## ordered WSe$_{1.25}$Te$_{0.75}$ [P3m1]
HSE06@PBE results
computed smallest valence-to-conduction band gap at the same k-point: 1.448 eV

## K$_2$TaCl$_6$ [Fm$\bar{3}$m], +2% uniaxial strain along [110]
PBEsol results
computed VBM–CBM gap: 0.00 eV

## HfSn$_2$S$_4$Se$_2$, free-standing 2D crystal, +2.4% biaxial strain in its plane
HSE06@PBE results
remark: doubtful
electron affinity (EA): 5.59 eV

## HfZr$_3$Cr$_2$N$_6$ [P$\bar{3}$m1]
PBEsol results
DOS near E$_F$ (about ±0.4 eV): 0.399 states/eV per atom
electron spin polarization in an energy window around E$_F$: 29.22 %
maximum site-projected spin moment: 2.028 Bohr magnetons